First-principles data

We ran r²SCAN on Ta3V2Mo [Cmmm] and found that its N(E_F) with SOC is 0.84 per eV per atom. When Ti2MnFePt2Ga2 [P-4m2] is calculated with r²SCAN, the N(E_F) with SOC is 0.61 per eV per atom. When Sc2AgAu4Al [R-3m] is calculated with r²SCAN, the N(E_F) with SOC is 0.45 per eV per atom. When Na3Cr2US6 [C2/m] is calculated with r²SCAN, the N(E_F) with SOC is 0.11 per eV per atom. We ran r²SCAN on La2Ir2Cu [C2/c] and found that its N(E_F) with SOC is 0.54 per eV per atom and its cohesive energy including spin-orbit coupling is 5.46 eV atom⁻¹. When PtCrO2 [R-3m] is calculated with r2SCAN+U, the N(E_F) with SOC is 0.11 per eV per atom. When Ti2NiRhSb2 [R3m] is calculated with r²SCAN, the N(E_F) with SOC is 0.61 per eV per atom. When Nb3AuGa [P213] is calculated with r²SCAN, the N(E_F) with SOC is 0.41 per eV per atom. We ran r2SCAN+rVV10 on RhGeTe4 [C2/m] and found that its N(E_F) with SOC is 0.41 per eV per atom. We ran r2SCAN+rVV10 on UHfTe4 [P2/m] and found that its N(E_F) with SOC is 0.44 per eV per atom. We ran r2SCAN+rVV10 on Y5Co2Te2 [Cmcm] and found that its N(E_F) with SOC is 0.65 per eV per atom. We ran r²SCAN on Sc6NbTe2 [P-62m] and found that its N(E_F) with SOC is 0.85 per eV per atom.